First-principles data

Crystal	Space group	Case	Method	Remark	Result
ordered Zr0.5Ti0.5As	P-3m1, no. 164	-	SevenNet-l3i5 (machine-learned potential)	-	mean atomic volume 19 A^3/atom
Mg4CuO5	I4/mmm	Ag substituting for Cu, 1 in 5	r²SCAN	-	unit-cell edge length a 2.999 Å; lattice parameter c 21.03 Å; average distance from the impurity site to the 6 nearest atoms 2.294 Å; relative change in volume per atom 1.728 %
Al4Pt2WTi	Pmm2, no. 25	Pb on the Al site (site 2 of 4), 1/16 substitution	AM05	-	density of electronic states g(E) within roughly 0.4 eV on either side of the Fermi level 0.576 states/eV per atom
Ni4Cu5	I4/mmm	-	HSE06	doubtful: it includes the strain energy of another functional's geometry	formation energy from the elements 0.1 eV/atom
CaGe2O5	P-1	Nb substituting for Ca, 25% Nb	WC	doubtful: the moment doesn't fit the electron count, so bands are partly filled on this k-mesh	net spin magnetic moment per cell 2.031 μB; largest on-site spin moment 1.411 μB
CuRh5(010) surface	C2/m, no. 12	film 3.8 angstroms in thickness	WC	doubtful: it includes the strain energy of another functional's geometry	γ_surf 2.7 J m⁻²
SnHfMn2O6	R3, no. 146	-	HSE06	-	calculated largest Eg near the Fermi energy 3.519 eV; calculated HOMO-LUMO gap 3.519 eV; largest on-site spin moment 4.355 μB
Gd2ZrO5	Cmcm	(001) surface, 5.4 Å film	r2SCAN+SOC	-	largest on-site spin moment 6.723 μB; maximum absolute local orbital moment 0.005 μB
Al11NbTi4	P4mm, no. 99	Hf on the Nb site, 1/4 substitution	r²SCAN	-	unit-cell edge length a 3.915 Å; lattice parameter c 16.51 Å; average distance from the impurity site to the 12 nearest atoms 2.853 Å; relative change in volume per atom 0.437 %
Cu6Mg6Ca	C2/m, no. 12	neutral Mg vacancy defect (site 3 of 3), 26-atom simulation cell, with respect to the elemental phases	r²SCAN	-	energy of formation 1.0 eV
Au4La(001) surface	I4/mmm, no. 139	film 9.7 angstroms in thickness	r²SCAN	-	density of electronic states g(E) within roughly 0.2 eV on either side of the Fermi level 0.344 states/eV per atom
PtRh3Ca2	R-3m, no. 166	Sr on the Ca site, 1/8 substitution	HSE06	-	substitution energy 0.5 eV
In9Mg2Sr3	C2/m, no. 12	Ag on the In site (8-fold site), 1/18 substitution	rev-vdW-DF2	doubtful: it includes the strain energy of another functional's geometry	substitution energy -0.1 eV
AuRbCsP	Ama2, no. 40	neutral Cs on the Rb site, 32 atoms/cell	r2SCAN0	-	calculated largest Eg near the Fermi energy 2.393 eV; calculated HOMO-LUMO gap 2.393 eV
CaCs2Cl2IBr	Cmcm, no. 63	-	r²SCAN	-	effective mass of electrons 0.37 mₑ
In3Zn4La2Mg	C222, no. 21	Ge on the In site (4-fold site), 1/9 substitution	SG4	doubtful: it includes the strain energy of another functional's geometry	substitution energy -0.1 eV
Al3GaP3As	Cm, no. 8	B on the Ga site, 1/4 substitution	r²SCAN	-	unit-cell edge length a 12.82 Å; unit-cell parameter b 3.860 Å; lattice parameter c 6.703 Å; average distance from the impurity site to the 4 nearest atoms 2.083 Å; relative change in volume per atom -3.012 %
Co3Fe2(0001) surface	R-3m, no. 166	film 12.1 angstroms in thickness	r²SCAN	-	density of electronic states g(E) within roughly 0.2 eV on either side of the Fermi level 0.588 states/eV per atom; spin polarization P close to the Fermi level -54.59 %; largest on-site spin moment 3.018 μB; orbital magnetic moment of the most magnetic element 0.053 μB
Ag2Rb2SeTe	P-6m2, no. 187	-	r2SCAN0	-	calculated largest Eg near the Fermi energy 1.635 eV; calculated HOMO-LUMO gap 1.635 eV
BiMgBaH(11-20) surface	P3m1, no. 156	film 12.0 angstroms in thickness	HISS	-	calculated minimum vertical band gap 1.921 eV
AlGaInP3(010) surface	Cc, no. 9	film 5.9 angstroms in thickness	v2-sregTM	-	conduction band minimum below the vacuum level 4.6 eV
vacancy-ordered double perovskite Rb2PdBr6	Fm-3m	(110) surface, 7.3 Å film	r2SCAN+D3(BJ)-ATM	-	γ_surf 0.2 J m⁻²
Mo5Ta7	Cmmm, no. 65	Hf on the Ta site (next to 8 Ta), 1/14 substitution	r²SCAN	-	unit-cell edge length a 6.523 Å; unit-cell parameter b 19.48 Å; lattice parameter c 3.217 Å; average distance from the impurity site to the 8 nearest atoms 2.884 Å; relative change in volume per atom 0.787 %
Sn2Pb2SeTe2S	Pm, no. 6	-	PET-OMat-S (machine-learned potential)	-	bulk modulus K 28 GPa